Simulation summary

Q: What does PBEsol + defect scattering theory give for the V(Zr)–C(i) center in zirconium disilicide (Cmcm) (remark: not checked against measurements)?
A: The Tr(Δρ_0)/(3c) (c → 0) is 76.3 μΩ cm per at.%.

Q: What does LAK + defect scattering theory give for the v(V)–O(i) center in vanadium trialuminide (I4/mmm) (D022 structure) (remark: not checked against measurements; only the initial slope, as a whole at.% may add far less)?
A: The Tr(Δρ_0)/(3c) (c → 0) is 156 μΩ cm per at.%.

Q: What does PBEsol + defect scattering theory give for the V(Al)–F(i) center in copper dialuminide (I4/mcm) (remark: not checked against measurements)?
A: The Tr(Δρ_0)/(3c) (c → 0) is 11.1 μΩ cm per at.%.

Task: estimate the RPBE + defect scattering theory result for a single additional P atom in nickel monosilicide (Pnma) (having taken the site of one Si, which it pushed off) (remark: not checked against measurements; less reliable, as a host atom has left its site; another form has nearly the same energy).
Answer: Tr(Δρ_0)/(3c) (c → 0) 32.6 μΩ cm per at.%